Calculations on Cu3Ta2O8 in P-1 with r²SCAN (remark: not the ground state) yield an elastic Debye temperature of 404.3 K.
Calculations on rhombohedral Mg4Pt2PdAu in R-3m, no. 166 with r²SCAN+SOC yield a density of states within about 0.4 eV of the Fermi level of 0.318 states/eV per atom.
Calculations on Ti replacing Ga in wurtzite gallium phosphide (sublattice concentration 1/18) with r²SCAN yield a lattice constant a of 3.855 Å, a lattice constant c of 6.348 Å, a mean distance from the doped site to its 4 nearest neighbours of 2.416 Å and a change in volume per atom of 0.817 %.
With r²SCAN, we obtain for Te replacing Se (5-fold site) in monoclinic CaY2Se4 in P2/m, no. 10 (sublattice concentration 1/16) a substitution energy of 0.97 eV.